First-principles data

linear response in PBEsol run on SrLa4Cd2 (I4/mmm) finished: electron-phonon coupling strength = 1.18
linear response in PBEsol run on NaIn2Sn (P4/mmm) finished: electron-phonon coupling strength = 0.72
linear response in PBEsol run on Li₃In₂ (R3̄m) finished: electron-phonon coupling strength = 0.31
linear response in PBEsol run on Ti₂NbIn (P4/mmm) finished: electron-phonon coupling strength = 0.60
linear response in PBEsol run on AcC₂ (I4/mmm) finished: electron-phonon coupling strength = 0.44
linear response in PBEsol run on Ti₂TcPt (Fm3̄m) finished: electron-phonon coupling strength = 0.55
linear response in PBEsol run on Zr₆CO₂ (P3̄1m) finished: electron-phonon coupling strength = 1.00
linear response in PBEsol run on Ta₂Nb (Cmme) finished: electron-phonon coupling strength = 1.06
linear response in r²SCAN run on trititanium aluminide (P6₃/mmc) finished: electron-phonon coupling strength = 0.22
linear response in PBEsol run on LaCuSi₃ (I4mm) finished: electron-phonon coupling strength = 0.57
linear response in PBEsol run on TaNbC₂ (R3̄m) finished: electron-phonon coupling strength = 0.75
linear response in PBEsol run on YPd2B2C (I4/mmm) finished: electron-phonon coupling strength = 1.34